Simulation summary

formula & space group & theory & net moment [μB per atom] \\
\hline
Sr3Co2O8 & #166 & r²SCAN+U & 0.00 \\
Na2PbCl4 & #139 & r2SCAN meta-GGA & 0.00 \\
full-Heusler GdPd2Sn & - & r2SCAN meta-GGA & 0.00 \\
Ba2AsI & R-3m & r²SCAN+rVV10 & 0.00 \\
NiSeS & #31 & r2SCAN meta-GGA & 0.00 \\
CsFeSe2 & #122 & r²SCAN+rVV10 & 0.00 \\
α-vanadium oxysulfate & - & r2SCAN meta-GGA & 0.14 \\
MgTiWB6 & R3m & DFT (PBE) & 0.00 \\